Simulation summary

Crystal & System & Theory & Remark & Result \\
\hline
elementary step BH$_2$OC(CF$_3$)(CHC(CF$_3$)(O))* → BH$_2$* + hfac* over Cu(111) & hfac: hexafluoroacetylacetonate & rev-vdW-DF2 & this method missed its lab check; a lower, chelated state may have been missed & intrinsic activation energy of the surface step, from the adsorbed reactant 0.85 eV \\
reaction HF* → F* + H* on Ru/Si-terminated CsCl-type RuSi(110) precovered with 10.3 F per nm² & 0.97 nm² of surface per periodic cell & r2SCAN+rVV10//rev-vdW-DF2 & the same calculation in rev-vdW-DF2 missed its lab check on clean surfaces' barriers; the surface itself rearranges; the layer rearranges into a lower form than its reference; the layer has a lower arrangement that the search missed; the barrier may be too high, as the path starts above the reactants' lowest state; counts from the reactant's rearranged layer; the top may be too high, as its layer is in a higher form than the reactant's; the search may have missed a lower arrangement of the layer; may include a further rebuilding of the surface; the layer is metastable; a lower path, on which other bonds change too, may exist & intrinsic activation energy of the surface step, from the adsorbed reactant 2.26 eV \\
reaction CoCp(CO)* → Co(CO)* + (Cp)* on Co/Si-terminated CoSi2(110) & - & RPBE//rev-vdW-DF2 & the path may rise further; only an estimate, as no saddle converged & intrinsic activation energy of the surface step, from the adsorbed reactant 1.64 eV \\
the reaction MoOI* → MoI* + O* on Si-terminated Mo5Si3(110) & - & rev-vdW-DF2 & this method missed its lab check & intrinsic activation energy of the surface step, from the adsorbed reactant 0.49 eV \\
surface reaction CH$_3$CCHC(CH$_2$)O* → CH$_3$CCHCCH$_2$* + O* over θ-CuAl$_2$(101) (Al/Cu termination) & - & r2SCAN+rVV10//rev-vdW-DF2 & the same calculation in rev-vdW-DF2 missed its lab check & intrinsic activation energy of the surface step, from the adsorbed reactant 0.35 eV \\
reaction Ir(hfac)(CO)2* → Ir(CO)2* + hfac* on Ir(211) precovered with 7.7 CO per nm² & 1.82 nm² cell, hfac: hexafluoroacetylacetonate & r2SCAN+rVV10//rev-vdW-DF2 & the same calculation in rev-vdW-DF2 missed its lab check on clean surfaces' barriers; it may split as it lands; only an estimate, as no saddle converged & intrinsic activation energy of the surface step, from the adsorbed reactant 0.39 eV \\
splitting of surface-bound ZnI into adsorbed zinc and iodine atoms on Mo(110) & - & optB88-vdW//rev-vdW-DF2 & the same calculation in rev-vdW-DF2 missed its lab check; a bond is so stretched that an adsorbate may be little more than its pieces & intrinsic activation energy of the surface step, from the adsorbed reactant 0.00 eV \\
decomposition of surface-bound NH$_3$ to surface-bound NH$_2$ and H on Ru(0001) with 11.8 coadsorbed F atoms per nm² & 1.02 nm² of surface per periodic cell & optB88-vdW//rev-vdW-DF2 & the same calculation in rev-vdW-DF2 missed its lab check on clean surfaces' barriers; the barrier may be too high, as the path starts above the reactants' lowest state & intrinsic activation energy of the surface step, from the adsorbed reactant 2.64 eV; reverse barrier height, E$_b$,rev, from products at infinite separation on the surface 0.83 eV; transition-state energy relative to the gas-phase reactant 0.48 eV; coverage-induced shift of the transition-state energy from its clean-surface value, both relative to the gas phase 0.37 eV \\
reaction Ti(CH3)2Cp2* → Ti(CH3)Cp2* + CH3* on Si/Ti-terminated C54-TiSi2(131) (axes a < b < c) & - & RPBE//rev-vdW-DF2 & the barrier may be too low, as DFT didn't follow the whole path & intrinsic activation energy of the surface step, from the adsorbed reactant 0.11 eV; transition-state energy relative to the gas-phase reactant -0.34 eV \\
decomposition of AlI$_3$* to AlI$_2$* + I* on the Al/Ir termination of IrAl(110) in the presence of preadsorbed aluminum (3.9 atoms/nm²) & 1.02 nm² of surface per periodic cell & rev-vdW-DF2 & this method missed its lab check on clean surfaces' barriers; it may split as it lands & intrinsic activation energy of the surface step, from the adsorbed reactant 0.06 eV \\
NiSi(010) surface step SiCl$_3$I(ad) → SiCl$_2$I(ad) + Cl(ad) (Ni/Si-terminated, cell edges b < a < c) & - & RPBE//rev-vdW-DF2 & only an estimate, as no saddle converged; the reactant is unbound in this method, so this means little & intrinsic activation energy of the surface step, from the adsorbed reactant 0.29 eV \\
the reaction Ta(CH3O)4* → Ta(CH3O)3* + CH3O* on N-terminated ε-TaN(10-11) & - & rev-vdW-DF2 & this method missed its lab check & intrinsic activation energy of the surface step, from the adsorbed reactant 0.67 eV \\
reaction Rh(EtCp)(cod)* → Rh(EtCp)* + cod* on Rh(211) precovered with 7.9 O per nm² & 1.78 nm² cell, cod: 1,5-cyclooctadiene & r2SCAN+rVV10//rev-vdW-DF2 & the same calculation in rev-vdW-DF2 missed its lab check on clean surfaces' barriers; the layer rearranges into a higher form than its reference, and a lower one may exist; DFT didn't follow the whole path; the slab's lower magnetic state isn't used & intrinsic activation energy of the surface step, from the adsorbed reactant 1.46 eV; transition-state energy relative to the gas-phase reactant -0.42 eV \\
the reaction Pt(CH3)2(CO)2* → Pt(CH3)2(CO)* + CO* on Si-terminated PtSi(011) (axes b < a < c) precovered with 2.5 H per nm² & 1.58 nm² cell & r2SCAN+rVV10//rev-vdW-DF2 & the same calculation in rev-vdW-DF2 missed its lab check on clean surfaces' barriers; it may split as it lands; only an estimate, as no saddle converged & intrinsic activation energy of the surface step, from the adsorbed reactant 0.27 eV \\
decomposition of Zr(CH$_3$O)(CH$_3$)* to Zr(CH$_3$)* + CH$_3$O* on D0₂₃-structured (I4/mmm) ZrAl$_3$(110) with Al termination & - & RPBE//rev-vdW-DF2 & - & intrinsic activation energy of the surface step, from the adsorbed reactant 1.30 eV \\
reaction Hf(NH2)Cp2Cl* → HfCp2Cl* + NH2* on Hf/N-terminated HfN(100) & - & RPBE//rev-vdW-DF2 & - & intrinsic activation energy of the surface step, from the adsorbed reactant 0.89 eV \\
decomposition of SiH$_2$Cl$_2$* to SiH$_2$Cl* + Cl* over silicon-terminated NbSi$_2$(10$\bar{1}$2) with preadsorbed bromine (6.5 atoms/nm²) & 1.53 nm² of surface per periodic cell & r2SCAN+rVV10//rev-vdW-DF2 & the same calculation in rev-vdW-DF2 missed its lab check on clean surfaces' barriers; the surface itself rearranges; an adsorbed state may be short-lived; the layer rearranges into a higher form than its reference, and a lower one may exist; only an estimate, as no saddle converged & intrinsic activation energy of the surface step, from the adsorbed reactant 1.38 eV \\
reaction Ni(tmeda)Cl* → Ni(tmeda)* + Cl* on Al-terminated Ni2Al3(10-11) & tmeda: tetramethylethylenediamine & r2SCAN+rVV10//rev-vdW-DF2 & the same calculation in rev-vdW-DF2 missed its lab check & intrinsic activation energy of the surface step, from the adsorbed reactant 0.30 eV \\
reaction Ni(tmeda)Cl2* → NiCl2* + tmeda* on Al-terminated NiAl(100) & tmeda: tetramethylethylenediamine & RPBE//rev-vdW-DF2 & may be bound too weakly, as this method favours another spin; the barrier may be far too high, as the path may not begin at the reactant's lowest pose; it probably has a faster way to split; only an estimate, as no saddle converged & intrinsic activation energy of the surface step, from the adsorbed reactant 0.58 eV; transition-state energy relative to the gas-phase reactant -2.72 eV \\
reaction Ru(EtCp)* → Ru(cyclo[C(CH2CH2)CHCHCHCH])* + H* on Al/Ru-terminated RuAl(110) & - & optB88-vdW//rev-vdW-DF2 & the same calculation in rev-vdW-DF2 missed its lab check & intrinsic activation energy of the surface step, from the adsorbed reactant 0.75 eV \\
reaction SiH$_4$* → SiH$_3$* + H* on Ni-terminated δ-Ni$_2$Si(100) (axes b < a < c) precovered with 13.4 Si per nm² & 1.05 nm² of surface per periodic cell & RPBE//rev-vdW-DF2 & the surface itself rearranges; the reactant is unbound in this method, so this means little & intrinsic activation energy of the surface step, from the adsorbed reactant 0.68 eV \\
surface reaction SiH$_3$SiH$_2$SiH$_2$* → SiH$_2$SiH$_2$* + SiH$_3$* on tetragonal MoSi$_2$(110) (Mo/Si termination) & - & optB88-vdW//rev-vdW-DF2 & the same calculation in rev-vdW-DF2 missed its lab check; a bond is so stretched that an adsorbate may be little more than its pieces & intrinsic activation energy of the surface step, from the adsorbed reactant 0.37 eV \\
ScSi(010) surface reaction cyclo[CH(SiI$_2$)CHCHCHCH](ad) → cyclo[CH(SiI)CHCHCHCH](ad) + I(ad) (Sc/Si-terminated, axis convention c < a < b) & - & optB88-vdW//rev-vdW-DF2 & the same calculation in rev-vdW-DF2 missed its lab check; only an estimate, as no saddle converged & intrinsic activation energy of the surface step, from the adsorbed reactant 0.13 eV \\
reaction Ni(tmeda)* → Ni* + tmeda* on Si-terminated NiSi2(111) precovered with 5.2 Cl per nm² & 1.15 nm² cell, tmeda: tetramethylethylenediamine & rev-vdW-DF2 & this method missed its lab check on clean surfaces' barriers & intrinsic activation energy of the surface step, from the adsorbed reactant 0.83 eV; reverse barrier height, E$_b$,rev, from products at infinite separation on the surface 0.71 eV; coverage-induced shift of the transition-state energy from its clean-surface value, both relative to the gas phase 0.21 eV \\